Calculated properties

According to r2SCAN with semicore states, an O atom (bonded to 2 In, 1 Ga and 1 Zn at 2.01 to 2.19 Å) in amorphous phase of In-Ga-Zn-O with 2:3:1 cation stoichiometry (melt-quench model no. 6, without defects) (remark: such values missed their lab check; a learned potential made the glass; the sign means little, as η is near 1) has a NQCC C_Q for ¹⁷O of 2.84 MHz.